{"formula": "Cs2WO3", "sg": "P-62c", "xc": "DFT (r2SCAN)", "shear modulus (Hill average) [GPa]": 5.91, "Young's modulus (Hill average) [GPa]": 16.26, "Poisson's ratio (Hill average)": 0.375, "longitudinal speed of sound in a polycrystal [km/s]": 2.487, "transverse speed of sound in a polycrystal [km/s]": 1.112}